First-principles data

- RuAl (No. 221), (110) surface plane, non-reconstructed: RPBE on rescaled PBEsol geometries (remark: not checked against measurements) E_surf 2.1 J/m2
- free-standing (010) slab of monoclinic (P21/c) ZrO2 with 6 cation layers, surface loading of 2 H2O for every 27 Å² of each face: HSE06 on r2SCAN+rVV10 geometries (remark: the same calculation in r2SCAN+rVV10 missed its lab check) E_surf (mean of both faces, relative to the crystal and free H2O at 0 K) -0.1 J/m2, energy of adsorption on the initially bare film, per H2O (negative when energetically favoured) -1.149 eV
- a free-standing (001) film of 6 cation layers cut from anatase (I41/amd) TiO2, 2×2 cell, with 1 × (O replaced by 2 F) on each face per 57 Å² cell: LDA on r2SCAN+rVV10 geometries (remark: not checked against measurements) E_surf (mean of both faces, relative to the crystal and free HF and H2O at 0 K) 0.7 J/m2, ΔE_rxn per O exchanged for 2 F (clean-slab reference, HF consumed, H2O formed, negative if favored) -2.346 eV, unsigned vacuum potential jump ΔV_vac between opposite faces 0.00 eV
- free-standing (010) slab of monoclinic (P21/c) HfO2 with 6 cation layers, 1 O replaced by 2 F apiece on each surface per 26 Å² cell: one-shot HSE06 on r2SCAN+rVV10 orbitals and geometries (remark: not checked against measurements) E_surf (mean of both faces, relative to the crystal and free HF and H2O at 0 K) 0.3 J/m2, E_form referenced to monoclinic P21/c bulk and free molecular HF and H2O at 0 K 69.8 meV per cation, ΔE_rxn per O exchanged for 2 F (clean-slab reference, HF consumed, H2O formed, negative if favored) -1.937 eV, ionization potential change ΔI compared with the bare slab (bulk valence band top to vacuum level, both faces averaged) 0.05 eV
- Pca2_1 Hf0.5Zr0.5O2 (001) slab in vacuum (6 cation layers), polarization along the c axis, alternating Hf/Zr layers, OH⁻ added to the positive side and H⁺ to the negative side, 1 of each per 26 Å² surface cell: LDA on r2SCAN+rVV10 geometries (remark: not checked against measurements) E_surf (mean of both faces, relative to the crystal and free H2O at 0 K) 1.3 J/m2, ΔE vs. bulk m-phase (P21/c) and free H2O at 0 K 401.0 meV per cation, parent-crystal ΔE vs. bulk monoclinic (P21/c) 43.9 meV per cation
- free-standing rutile (P42/mnm) GeO2(110) slab with 4 cation layers, cell: 2×1, cell area: 36 Å², H2O uptake: 5 per face per cell: r2SCAN on r2SCAN+rVV10 geometries (remark: the same calculation in r2SCAN+rVV10 missed its lab check) E_surf (mean of both faces, relative to the crystal and free H2O at 0 K) -0.9 J/m2, energy of adsorption on the initially bare film, per H2O (negative when energetically favoured) -0.933 eV
- Al3Ti (No. 139), (213) surface plane, outer planes as cut: Al/Ti/Al/Al at depths of 0.0/0.4/0.7/1.1 Å, axes: 3.8 × 3.8 × 8.6 Å: optB88-vdW//rev-vdW-DF2 (remark: not checked against measurements) E_surf (at mid-range chemical potentials) 1.9 J/m2
- free-standing fluorite (Fm-3m) CeO2(100) slab with 6 cation layers, surface loading of 4 H2O for every 29 Å² of each face: PBEsol on r2SCAN+rVV10 geometries (remark: the same calculation in r2SCAN+rVV10 missed its lab check) E_surf (mean of both faces, relative to the crystal and free H2O at 0 K) -0.8 J/m2, energy of adsorption on the initially bare film, per H2O (negative when energetically favoured) -1.130 eV
- WSi2, (3 2 -1) free surface, C11b structure, unreconstructed, vicinal to (110), lowest-energy edge termination in PBEsol at midway chemical potentials, whose least coordinated atom is Si with 5 neighbours, stoichiometric: r2SCAN+rVV10 on rescaled PBEsol geometries (remark: not checked against measurements) E_surf 2.8 J/m2
- Ni2Si (Pnma), (011) surface, outer planes as cut: Ni2/Ni2/Si2/Si2 at depths of 0.0/0.9/1.0/1.9 Å, axes: 5.0 × 3.7 × 7.0 Å: RPBE//rev-vdW-DF2 (remark: not checked against measurements) E_surf 1.9 J/m2
- NiSi2 (No. 225), (331) surface plane, outer planes as cut: Si/Ni/Si/Si at depths of 0.0/0.3/0.6/1.2 Å: r2SCAN+rVV10//rev-vdW-DF2 (remark: not checked against measurements) E_surf 1.5 J/m2
- CoSi2, (110) surface plane, structure: fluorite (C1), reconstruction: none, vicinal to: (111), terrace termination: full Si-Co-Si layer, edge termination: second lowest in PBEsol energy at mid-range μ, least coordinated atom: Si (CN 3), Si surplus over bulk and terraces: 1 per period: LDA on rescaled PBEsol geometries (remark: not checked against measurements) E_surf (chemical potentials midway between the pure elements' limits) 2.7 J/m2